Calculated properties

RhIr2Pt2 [No. 12] by DFT (r2SCAN) -> field gradient Vzz (Rh) 2.84 ×10²¹ V/m², field gradient's asymmetry (Rh) 0.56